Ba4Ti3O10 member of the Ruddlesden-Popper homologous series, stress-free | r2SCAN+rVV10 (remark: not checked against measurements) | formation energy with respect to 3 perovskite BaTiO3 + 1 rock-salt BaO: -381.0 meV per formula unit